| compound | space group | case | theory | remark | result |
|---|---|---|---|---|---|
| solid Ti(C14H18Si2)(NEt2)2 (C14H18Si2 has SMILES C[Si]1(C)c2ccc[c-]2[Si](C)(C)c2ccc[c-]21) | - | molecular crystal, SG P21/c, 4 f.u./primitive cell, hypothetical packing modeled on the Zr analog | rev-vdW-DF2 | - | ⟨Ti–N⟩ 2.001 Å; ⟨Ti–C⟩ 2.518 Å; closest approach of hydrogen atoms in different molecules 2.09 Å; shortest intermolecular C···H distance 2.70 Å; shortest intermolecular Si···H distance 3.19 Å |
| 2H-WSe2 | - | O_Se–H_i center, 2H polytype, at the measured lattice, charge -1, atom: Se with 3 W at 2.52 Å, 3.3 Å from the defect | r2SCAN ΔSCF | such values missed their lab check, which had only other elements | Se 3d core-level binding energy shift from the defect-free crystal -0.54 eV; initial-state contribution to the Se 3d core-level shift relative to the perfect crystal -0.43 eV; final-state relaxation contribution to the Se 3d BE shift from the perfect-lattice value -0.11 eV |
| gaseous Si(NMe2)3(SH) | - | - | PBE0-D3(BJ) | - | magnitude of the dipole moment 1.84 D; HOMO level -6.22 eV; calculated ΔE_HOMO-LUMO 5.92 eV; vibrational zero-point energy 680.5 kJ mol⁻¹; absolute entropy at 298 K (standard state) 535 J/(mol K); harmonic wavenumber of the strongest infrared band 2984 1/cm |
| an As dangling bond (backed by one As, one Ga and one In) near the interface of Al2O3 on As-terminated In0.5Ga0.5As(001) | - | 1.3 Å into the In0.5Ga0.5As from interface 1, the upper As-terminated (001) face of In0.5Ga0.5As against Al2O3, total charge 0, reaction: As-H + HF → As-F + H2 | RPBE | one path at one site in one model; an end point may not be fully relaxed; more than one step, with one saddle converged; not checked against measurements | reverse barrier 1.02 eV |
| Hf–O bond cleavage in Hf(OH)3-OHf(OH)3 (a cluster model of HfO2) by HBr in aqueous solution | - | pathway with the new ligand coordinating to the metal first, 3 additional explicit waters, preformed etchant complex at 1 mol/L | LC-ωPBE-D3(BJ)/SMD//B3LYP-D4 | this method missed its lab check; the change with temperature is unreliable; the metal has fewer neighbors than in many solids, so may react far more easily than its film; the metal may hold too few waters; ωB97M-V's barriers on metals are below measured ones; forms with a further bridge, which can be much lower, were left out | log10 k (Eyring, per bond, k in s⁻¹, 80 °C, 1 M preassociated etchant) 4.2 |
| monoclinic Al7BN8 | Cm, monoclinic | Ru_B, ordered phase of the alloy | HSE06 | - | Ru–N nearest-neighbour bond length for charge -1 2.15 Å; off-center displacement of Ru (charge state -1) 0.35 Å; Ru–N nearest-neighbour bond length for charge -2 2.24 Å; off-center displacement of Ru (charge state -2) 0.15 Å |
| O vacancy near the interface of SiO2 on polar GaN surfaces | - | 5.9 Å into amorphous SiO2 from interface 2 (N face, (000-1), of GaN), site bonded to 2 Si | HISS | one site in one model; includes a wider rearrangement of the stack; not converged with the cell's size; the same calculation in HSE06 missed its lab check | effective Hubbard correlation energy U of the defect at charge +1 -0.82 eV |
| cleavage of the Ga–O bond of [Ga(OH)3-OSi(OH)3]⁻ (a cluster model for gallium silicate) by OH⁻ in water | - | hydrolytic pathway, 1 M etchant, 3 added explicit waters | ωB97M-V/SMD//B3LYP-D4 | this method missed its lab check; continuum solvation is poor at so high a charge; the metal has fewer neighbors than in many solids, so may react far more easily than its film; the metal may hold too few waters; ωB97M-V's barriers on metals are below measured ones; forms with a further bridge, which can be much lower, were left out | gas-phase electronic contribution to the activation free energy at 25 °C 24.0 kJ mol⁻¹; continuum solvation contribution to the Gibbs energy of activation at 25 °C 5.3 kJ mol⁻¹; ZPE part of the Gibbs barrier (25 °C) -0.5 kJ mol⁻¹; thermal enthalpy correction to ΔG‡ (excluding ZPE) at 25 °C -3.4 kJ mol⁻¹; −TΔS‡ at 25 °C 9.9 kJ mol⁻¹ |
| adlayer of MeCp on Hf/N-terminated HfN(100) | - | 1.54 nm² surface supercell | optB88-vdW//rev-vdW-DF2 | not checked against measurements | mean energy of formation per adsorbate from CH4(g) and H2(g) at 0.6 per nm² 4.33 eV; mean energy of formation per adsorbate from CH4(g) and H2(g) at 1.3 per nm² 4.38 eV; mean energy of formation per adsorbate from CH4(g) and H2(g) at 1.9 per nm² 4.35 eV; mean energy of formation per adsorbate from CH4(g) and H2(g) at 2.6 per nm² 4.37 eV; mean energy of formation per adsorbate from CH4(g) and H2(g) at 3.2 per nm² 4.74 eV |
| the gas-phase ion-pair formation e⁻ + AsH(NHMe)2 → AsH(NHMe)⁻ + NHMe⁺ (rearranged) + e⁻ | - | - | CCSD(T)//ωB97X-D3(BJ) | not checked against measurements | 0 K thermochemical threshold energy 7.70 eV |
| 4H-SiC | P6_3mc, hexagonal | B_C–P_Si center, 4H polytype, 0 charge state, at the C site with 4 Si neighbors at 1.89 Å and the Si site with 4 C neighbors at 1.88–1.89 Å | r2SCAN | such values missed their lab check | C 1s binding-energy shift from the defect-free crystal in the initial-state approximation (average of 3 atoms 2.3 Å from the defect center) 0.69 eV; Si 2p binding-energy shift from the defect-free crystal in the initial-state approximation (average of 3 atoms 2.4 Å from the defect center) -0.61 eV; Si 2p binding-energy shift from the defect-free crystal in the initial-state approximation (average of 6 atoms 3.2 Å from the defect center) 0.12 eV; Si 2p binding-energy shift from the defect-free crystal in the initial-state approximation (average of 2 atoms 3.9 Å from the defect center) 0.09 eV |
| NH* on Ni(111) | - | 0.85 nm² surface supercell | rev-vdW-DF2 | not checked against measurements; a forced packing, past saturation | mean energy of formation per adsorbate from NH3(g) and H2(g) at 16.5 per nm² 1.07 eV |